Computed values

adsorbate-free Mo(110), surface Mo atom (bonded to 10 Mo, and to O and S of the adsorbate; 0.2 Å above the adsorbate-free surface's top heavy atom) beside reacted SOCl2 (split into S (on Mo), O (on Mo) and 2 × Cl (on Mo)), coverage 0.89 per nm²
functional: PBEsol ΔSCF on r²SCAN+rVV10 geometries
remark: other products may be lower
core-level Mo 3d5/2 binding energy (from the Fermi level, calibrated to one measured line): 228.07 eV
core-level Mo 3d5/2 binding-energy shift (relative to the substrate's own line): 0.18 eV